Calculated properties

Q: What does CHGNet 0.3.0 (machine-learned potential) give for a sheet of Si3C5 (remark: doubtful: the cell and its end members may not have kept one structure)?
A: The formation energy with respect to pure C and Si sheets of the same structure is 474.8 meV atom⁻¹.